Task: estimate the RPBE + harmonic transition-state theory on rescaled r²SCAN geometries and vibrations result for Br(i) migration in titanium aluminide (P4/mmm) (along the fastest direction [001], p(Br2) = 1 bar, assuming a dilute solution and no compound formation) (remark: not checked against measurements; run without spin, though r2SCAN would give the crystal moments).
Answer: log10 of the permeability in atoms/(m s) (100 °C) -57.8, log10 of the permeability in atoms/(m s) (400 °C) -24.1 and log10 of the permeability in atoms/(m s) (800 °C) -8.4

Task: estimate the r²SCAN+rVV10 result for the etch step SF4(g) → F (on 2 In) + SF3 (on 1 O) (SF4 breaking its S-F bond) on clean bixbyite In2O3(111) surface (1.78 nm² surface cell) (remark: charges from the smooth valence density).
Answer: total Bader charge of the atoms that came from the gas (with the products adsorbed) -0.28 e

Task: estimate the DD-r²SCAN result for the complex formed by an interstitial hydrogen atom and a silicon substitutional on aluminum in corundum (alumina) (μ_tot(q = -1) = 1 μB, μ_tot(q = -2) = 0 μB, q = -2 in a metastable atomic configuration).
Answer: transition level above valence band (-1/-2) 8.47 eV and transition level below conduction band (-1/-2) 1.68 eV

Task: estimate the r²SCAN on HSE06 geometries result for the complex formed by an yttrium substitutional on hafnium and an indium substitutional on hafnium in monoclinic hafnium oxide (charge -1, spin 1/2, about C1 symmetry, nucleus: Hf with 7 O at 2.06 to 2.16 Å, 2.1 Å from the atom with the most spin) (remark: this charge is never the stable one).
Answer: net spin on the atom (in its Voronoi cell) -0.017 electrons

Q: What does harmonic transition-state theory on rev-vdW-DF2 give for the reaction Si2Cl6* → 2 SiCl3* on Si-terminated NbSi2(10-12) precovered with 3.9 Si per nm² (surface cell area 1.53 nm²) (remark: this method missed its lab check on clean surfaces' barriers; the surface itself rearranges; the search may have missed a lower arrangement of the layer; DFT didn't follow the whole path)?
A: The log10 of the backward rate constant in s⁻¹ (300 °C, per site at unit coverages) is -5.1.

Q: What does HSE give for substitutional tungsten in diamond cubic silicon (charge -1, spin 1/2, about D2d symmetry, nucleus: Si with 4 Si at 2.35 to 2.36 Å, 4.52 Å from the atom with the most spin, mean of 8 alike) (remark: the isotropic part lacks core polarization)?
A: The isotropic ²⁹Si hyperfine coupling a is 1.57 MHz and the axial ²⁹Si hyperfine coupling b (A∥ = a + 2b) is -0.18 MHz.

Task: estimate the r²SCAN+rVV10//rev-vdW-DF2 result for F-precovered Ir(211) (12.8 F per nm²) with adsorbed HCO (surface cell area 1.09 nm²) (remark: the same calculation in rev-vdW-DF2 missed its lab check on clean surfaces; the layer rearranges into a higher form than its reference, and a lower one may exist).
Answer: formation energy (against CH4(g), H2O(g) and H2(g)) 1.64 eV and change in adsorption energy from the clean surface (positive if weaker) 0.93 eV

Q: What does rev-vdW-DF2 give for an ordered monolayer of the sulfonic acid C10H5F17O3S (R-SO3H → RSO3* + ½ H2, R = 1H,1H,2H,2H-perfluorodecyl) on (111) face of bare aluminum (surface density 2.42 molecules per nm², 1 in each cell)?
A: The number of gauche bonds in the tails is 0 per cell, the mean number of bonds to the surface is 2 per molecule and the mean bond length from the molecule's O to the surface's Al is 1.96 Å.

Task: estimate the RPBE//rev-vdW-DF2 result for the elementary step CH3CH(CH3)OH* → CH3CH(CH3)O* + H* on CH2CHCH2-covered Ru(0001) with 2.9 preadsorbed CH2CHCH2 per nm² (surface cell area 1.02 nm²) (remark: it binds differently on the clean surface).
Answer: energy of the transition state less that on the clean surface, both relative to the gas 0.33 eV

Task: estimate the HISS result for H interstitial in an amorphous Sn-Zn mixed oxide (Sn:Zn = 1:1 by moles of metal) (realization no. 1 of the 155-atom cell, electron chemical potential at the CBM, atomic reference ½H2) (remark: a learned potential made the glass; not checked against measurements).
Answer: formation energy at the most stable site (charge +1) -1.08 eV and formation energy at the most stable site (charge -1, counting only the hydride at -1) 0.49 eV

Task: estimate the rev-vdW-DF2 result for ZrCl4* + SiI3* → ZrCl3* + SiClI3* over Si-terminated ZrSi2(021), with the axes ordered c < a < b (remark: this method missed its lab check; close to its periodic image, so may depend on the cell's size; only an estimate, as no saddle converged; further bonds break past the saddle).
Answer: activation barrier from the separately adsorbed reactants 1.18 eV

Task: estimate the r²SCAN+rVV10//rev-vdW-DF2 result for the reaction Pt(CH2CHCH2)2(g) + 2 CH3CH2I(g) + H2(g) → Pt(s) + 5 C2H4(g) + 2 HI(g) (remark: this method missed its lab check, putting depositions too far uphill).
Answer: electronic reaction energy 1.94 eV, reaction free energy with each gas at 1 bar (200 °C) -0.58 eV, reaction free energy with each gas at 1 bar (300 °C) -1.04 eV and reaction free energy with each gas at 1 bar (400 °C) -1.50 eV

Task: estimate the rev-vdW-DF2 result for the Mo/Si-terminated tetragonal MoSi2(110) surface with one top-plane Si atom replaced by Ta (remark: this method missed its lab check on pure metals).
Answer: substitution energy (Ta taken from solid Ta, Si returned to solid Si) 0.47 eV and segregation energy (from the like site 4.5 Å deep, negative if this site is favored) -1.66 eV

Task: estimate the HSE06 on r²SCAN geometries result for a Zn atom (bonded to 5 O at 1.99 to 2.39 Å) in a-InZnO (In:Zn = 5:1) (melt-quench model no. 4, without defects) (remark: such values missed their lab check; a learned potential made the glass; the sign means little, as η is near 1).
Answer: quadrupole coupling C_Q of ⁶⁷Zn 17.1 MHz

Q: What does r²SCAN give for the recoil ejection of F from the surface of GaN(0001) with three F for every four top Ga atoms (F recoil perpendicular to and away from the surface, outermost site, 1 F–Ga surface bond, cell area 1.05 nm², 0 K) (remark: not checked against measurements)?
A: The frozen-atom removal energy (to take neutral F far away with every atom frozen) is 5.55 eV.

Task: estimate the HSE06-D3(BJ)//r²SCAN+rVV10 result for the reaction O-H* + O-B(OiPr)2* → (O)2B(OiPr)* + iPrOH (later ligand exchange; following O-H* + B(OiPr)3 → O-B(OiPr)2* + iPrOH; the grafted B is bonded to one O of the surface) on OH-functionalized amorphous SiO2 (4.1 groups/nm²) (1.45 nm² supercell) (remark: one patch of a glass that a learned potential made).
Answer: lowest unoccupied level of the slab (after the step, with any gaseous product gone, relative to vacuum) -1.36 eV